Simulation summary

Compound & Symmetry & System & Functional & Remark & Surface energy [J m⁻²] & experiment \\
\hline
CuAu$_{2}$(0 0 1) slab & Pnma & 8.3 Å thick & optPBE-vdW & doubtful: it includes the strain energy of another functional's geometry & 1.17 & - \\
Ba$_{2}$HgAsBi(1 0 0) slab & Cmc2$_{1}$ & 9.5 Å thick & DFT (PBEsol) & - & 0.62 & - \\
CuAg$_{2}$Mg(1 0 0) slab & I-4m2 & 5.9 Å thick & EAM (force field) & - & 0.86 & - \\
AlCuRhHf(1 1 0) slab & F-43m & 8.8 Å thick & optPBE-vdW & doubtful: it includes the strain energy of another functional's geometry & 1.69 & - \\
Sn4Bi2P & R-3m & (10-11) surface, 3.7 Å film & HSE06 hybrid DFT & doubtful: it includes the strain energy of another functional's geometry & 0.46 & - \\
Pd$_{4}$Sr$_{2}$P$_{3}$(1 0 0) slab & I-4m2 & 6.3 Å thick & r²SCAN+rVV10 & - & 1.38 & - \\
D019 Co3Pt & P63/mmc & (0001) surface, 6.1 Å film & r2SCAN meta-GGA & - & 2.04 & - \\
ZnCd$_{4}$STe$_{4}$(11-20) slab & R3m & 4.4 Å thick & DFT (PBEsol) & - & 0.22 & - \\
BiKSe$_{2}$(11-20) slab & R3m & 8.4 Å thick & PBEsol+D3(BJ) & doubtful: it includes the strain energy of another functional's geometry & 0.68 & - \\
GaFeZr$_{4}$(1 1 0) slab & P4/mcc & 4.6 Å thick & HISS & doubtful: it includes the strain energy of another functional's geometry & 1.84 & - \\
Al$_{2}$YbGe$_{2}$(0001) slab & P-3m1 & 20.2 Å thick & DFT (PBEsol) & - & 0.97 & - \\
AgFeY$_{3}$(0 1 0) slab & P2$_{1}$/m & 3.8 Å thick & r2SCAN meta-GGA & - & 1.08 & - \\
Sc2InS & R-3m & (11-20) surface, 5.3 Å film & r2SCAN meta-GGA & - & 1.19 & - \\
AgScTe$_{2}$O$_{8}$(0 1 0) slab & Cmmm & 10.7 Å thick & r2SCAN meta-GGA & - & 0.31 & - \\
CuSr$_{2}$(1 0 1) slab & I4/mcm & 5.1 Å thick & PET-MAD-S 1.6 (machine-learned potential) & - & 0.41 & - \\
AlZr$_{2}$N(11-20) slab & R-3m & 9.6 Å thick & optPBE-vdW & doubtful: it includes the strain energy of another functional's geometry & 1.89 & - \\
B$_{2}$PSb(11-20) slab & R3m & 8.6 Å thick & sX-LDA & doubtful: it includes the strain energy of another functional's geometry & 1.34 & - \\
ScO$_{2}$(0 1 0) slab & C2/m & 8.4 Å thick & HSE06 hybrid DFT & - & 1.48 & - \\
Cu$_{3}$Ag$_{2}$Pt(1 1 0) slab & Pmmm & 4.4 Å thick & HSE06 hybrid DFT & doubtful: it includes the strain energy of another functional's geometry & 1.05 & - \\
beta-TaNO(1 0 0) slab & P2$_{1}$/c & 4.9 Å thick & r2SCAN meta-GGA & - & 1.34 & - \\
HfZr2NbN4 & P4/mmm & (110) surface, 4.5 Å film & r²SCAN+D3(BJ)-ATM & - & 1.72 & - \\
Pt$_{3}$IrSb$_{8}$(0001) slab & R-3 & 3.7 Å thick & HSE06 hybrid DFT & doubtful: it includes the strain energy of another functional's geometry & 0.70 & - \\
Al$_{2}$YLa(1 1 0) slab & P4/mmm & 15.5 Å thick & r2SCAN meta-GGA & - & 1.01 & - \\
Ni$_{2}$LaGeN(1 0 0) slab & Cmcm & 3.7 Å thick & vdW-DF-C09 & doubtful: it includes the strain energy of another functional's geometry & 1.82 & - \\
NiCo$_{2}$Y$_{3}$(1 1 0) slab & P4/mmm & 4.7 Å thick & r2SCAN meta-GGA & - & 1.28 & - \\
Sn$_{4}$Rh(1 1 0) slab & Ccce & 11.1 Å thick & DFT (PBEsol) & - & 0.85 & - \\
Pd2InGa & P63/mmc & (10-10) surface, 10.8 Å film & optPBE-vdW & doubtful: it includes the strain energy of another functional's geometry & 1.42 & - \\
AlMg$_{2}$Ca$_{3}$(1 1 0) slab & P4/mmm & 8.1 Å thick & HSE06 hybrid DFT & doubtful: it includes the strain energy of another functional's geometry & 0.67 & - \\
Al$_{2}$GaNiPd$_{2}$Hf$_{3}$(0 1 0) slab & Amm2 & 18.2 Å thick & DFT (PBEsol) & - & 2.21 & - \\
GaFe$_{6}$(0001) slab & R-3m & 17.1 Å thick & HSE06 hybrid DFT & doubtful: it includes the strain energy of another functional's geometry & 2.52 & - \\
face-centered cubic Zr(1 1 0) slab & - & 11.0 Å thick & HISS & doubtful: it includes the strain energy of another functional's geometry & 1.77 & Zr (α (hcp), P63/mmc): mean surface energy = 1.9 J/m² \\
Al$_{2}$InAs$_{3}$(0 1 0) slab & Pmn2$_{1}$ & 12.4 Å thick & HSE06 hybrid DFT & - & 0.57 & - \\